First-principles data

According to HSE06, V_Ga-H_i in gallium(III) arsenide (GaAs) (charge 0, spin 1, about Cs symmetry, nucleus: As with 4 Ga at 2.45 to 2.48 Å, 4.08 Å from the atom with the most spin, mean of 2 alike) (remark: the ground state is unsure; the isotropic part lacks core polarization; in a test radical the isotropic part was over 25% off the all-electron value) has an arsenic-75 hyperfine tensor eigenvalue with the smallest absolute value of 4.28 MHz, a ⁷⁵As hyperfine principal component A2 (ordered by magnitude) of 4.84 MHz and a ⁷⁵As A-tensor principal value A3 (ordered by increasing magnitude) of 30.8 MHz. According to HSE06, the As_N defect in aluminium nitride (AlN) (charge +3, spin 1/2, about C1 symmetry, nucleus: As with 1 N at 1.97 Å and 4 Al at 2.28 to 2.53 Å, part of the defect and with the most spin) (remark: the isotropic part lacks core polarization; in a test radical the isotropic part was over 25% off the all-electron value) has an arsenic-75 hyperfine tensor eigenvalue with the smallest absolute value of -268 MHz, a ⁷⁵As hyperfine principal component A2 (ordered by magnitude) of -279 MHz and a ⁷⁵As A-tensor principal value A3 (ordered by increasing magnitude) of 364 MHz. At the HSE06 level, the As_Al defect in alpha-aluminium oxide (charge +1, spin 1/2, about C3 symmetry, nucleus: As with 6 O at 1.93 to 2.00 Å, part of the defect and with the most spin) (remark: this charge is never the stable one; the isotropic part lacks core polarization; in a test radical the isotropic part was over 25% off the all-electron value) shows an arsenic-75 hyperfine tensor eigenvalue with the smallest absolute value of 8398 MHz, a ⁷⁵As hyperfine principal component A2 (ordered by magnitude) of 8398 MHz and a ⁷⁵As A-tensor principal value A3 (ordered by increasing magnitude) of 8406 MHz. According to HSE06, Al_Si-As_Si in alpha-quartz silicon dioxide (charge +1, spin 1/2, about C1 symmetry, nucleus: As with 4 O at 1.65 to 1.68 Å, part of the defect, 4.05 Å from the atom with the most spin) (remark: HSE06, which gave the structure, may spread the hole too far; the isotropic part lacks core polarization; in a test radical the isotropic part was over 25% off the all-electron value) has an arsenic-75 hyperfine tensor eigenvalue with the smallest absolute value of -0.99 MHz, a ⁷⁵As hyperfine principal component A2 (ordered by magnitude) of -1.39 MHz and a ⁷⁵As A-tensor principal value A3 (ordered by increasing magnitude) of -1.55 MHz. According to HSE06, As on Zn's site in wurtzite ZnO (P63mc) (charge +2, spin 1/2, about C3v symmetry, nucleus: As with 4 O at 1.79 to 1.86 Å, part of the defect and with the most spin) (remark: this charge is never the stable one; the isotropic part lacks core polarization; in a test radical the isotropic part was over 25% off the all-electron value) has an arsenic-75 hyperfine tensor eigenvalue with the smallest absolute value of 4876 MHz, a ⁷⁵As hyperfine principal component A2 (ordered by magnitude) of 4876 MHz and a ⁷⁵As A-tensor principal value A3 (ordered by increasing magnitude) of 4948 MHz. According to HSE06, the As_O defect in β-gallia (C2/m) (charge 0, spin 1/2, on the O site with 3 Ga at a mean 1.91 Å, about Cs symmetry, nucleus: As with 3 Ga at 2.26 to 2.34 Å, part of the defect and with the most spin) (remark: this charge is never the stable one; the isotropic part lacks core polarization; in a test radical the isotropic part was over 25% off the all-electron value) has an arsenic-75 hyperfine tensor eigenvalue with the smallest absolute value of 42.0 MHz, a ⁷⁵As hyperfine principal component A2 (ordered by magnitude) of 42.3 MHz and a ⁷⁵As A-tensor principal value A3 (ordered by increasing magnitude) of 732 MHz.